{"formula": "Fe3Co2Ni", "sg": "Cmmm", "xc": "PBE", "length of lattice vector a [angstrom]": 3.927, "b-axis length [angstrom]": 11.78, "c [angstrom]": 2.985, "D_calc [g/cm3]": 8.275, "average nearest-neighbor distance [angstrom]": 2.457}
{"formula": "alpha-elemental chromium", "xc": "PBEsol", "length of lattice vector a [angstrom]": 2.817, "D_calc [g/cm3]": 7.725, "average nearest-neighbor distance [angstrom]": 2.440, "measured": "a = 2.885 Å (bcc), density 7160 kg/m³ (300 K)"}